DFT results

high-temperature barium metasilicate, Se(O) (site 2 of 3), 1/24 substitution by DFT (PBEsol) -> calculated maximum gap around the Fermi energy 3.971 eV, calculated HOMO-LUMO gap 3.971 eV
In4GaPAs4 in Cm by HLE16 -> hole effective mass m_h* harmonically averaged over directions 0.071 m_e
orthorhombic Hf₂Zr₄CN₅ in Pmmm, As(N) (site 1 of 3), 1/20 substitution by DFT (PBEsol) -> energy of substitution 4.8 eV
tetragonal zinc copper oxide (ZnCuO₂) in P4/mmm by vdW-DF-C09 -> mean atomic volume 9 Å³ per atom